* CaCeLi2Te4 (space group P2/m, no. 10): r2SCAN+rVV10 mean atomic volume 29.2 Å3/atom
* At2CuO6 (space group P2_1, no. 4): r2SCAN+U Cu 3d orbital occupancy per atom 9.1, centroid of the occupied Cu 3d PDOS (E_VBM = 0) -3.12 eV, At 6p orbital occupancy per atom 2.0, centroid of the occupied At 6p PDOS (E_VBM = 0) -5.22 eV, O 2p orbital occupancy per atom 4.9, centroid of the occupied O 2p PDOS (E_VBM = 0) -2.55 eV
* K2MnO6Se2 (space group R-3m, no. 166): r2SCAN+U magnetization M 0.00 μB per atom
* Ba6CmO8 (space group Fm-3m): r2SCAN meta-GGA magnitude of the Cm spin magnetic moment with spin-orbit coupling 5.35 μ_B, total spin magnetic moment with spin-orbit coupling 5.82 μB per formula unit
* C13H13N3O3 (space group P2_1, no. 4): r2SCAN+rVV10 mean atomic volume 9.0 Å3/atom
* Bi3La3Y2 (space group P6_3/mcm, no. 193): r2SCAN+rVV10 mean atomic volume 32.1 Å3/atom
* Cs3F9Hg2Sr (space group P-3m1, no. 164): r2SCAN with spin–orbit coupling magnitude of the valence-band spin splitting 0.00 meV, linear-in-k valence-band spin-splitting parameter 0.00 eV Å, conduction-band spin splitting 0.00 meV, CB spin-splitting coefficient α 0.00 eV Å
* AuCTi3 (space group Pm-3m, no. 221): r2SCAN meta-GGA free-carrier plasma energy without interband screening 2.86 eV, first (lowest) plasmon energy 11.01 eV, solar-weighted absorptance of an optically thick sample 49 %, VLT (10 nm film) 18 %, mean ε2 over 800–2500 nm (interband only, no Drude term) 18
* Eu2O7Ti2 pyrochlore: r2SCAN meta-GGA me* (DOS) 4.2 m_0, effective density of states in the conduction band at 300 K 2.2e+20 cm^-3, spacing of the two lowest conduction bands in the spin channel of the CBM 0.04 eV, energy offset to the CBM of the other spin channel 2.43 eV, hole effective mass 7.0 m_0, effective hole mass for density of states calculations 6.8 m_0
* Ca3LaZn4 (space group P4/mmm): r2SCAN meta-GGA L* (CIELAB colour) 81, CIELAB a* -3, CIE b* 1, chroma C* 3
* monoclinic NbTe2: r2SCAN+rVV10 Nb 4d orbital occupancy per atom 4.4, EF-referenced center of mass of the occupied Nb 4d partial DOS -2.38 eV, Te 5s orbital occupancy per atom 1.8, EF-referenced center of mass of the occupied Te 5s partial DOS -11.33 eV, Te 5p orbital occupancy per atom 4.1, EF-referenced center of mass of the occupied Te 5p partial DOS -3.01 eV
* FeCo3 (space group P4/nmm): r2SCAN meta-GGA ε1 at 633 nm -3.0, imaginary dielectric function ε2(633 nm) 14
* Cs2K2IrO4 (space group C2/m): r2SCAN shifted to the HSE06 gap principal refractive index at 589 nm (axis inclined 32° to c) 1.82, real part of the refractive index at 589 nm with the electric field 52° off the a axis 2.07, refractive index at 589 nm for light polarized along b 2.09
* IrRuV (space group Cmcm, no. 63): r2SCAN meta-GGA mean atomic volume 13.6 Å3/atom
* AgBaGaGe2 (space group I-4m2, no. 119): r2SCAN meta-GGA ε1 at 633 nm 7.3, imaginary dielectric function ε2(633 nm) 19
* ClHSSr (space group C2/m, no. 12): r2SCAN with spin–orbit coupling magnitude of the valence-band spin splitting 0.00 meV, linear-in-k valence-band spin-splitting parameter 0.00 eV Å, conduction-band spin splitting 0.00 meV, CB spin-splitting coefficient α 0.00 eV Å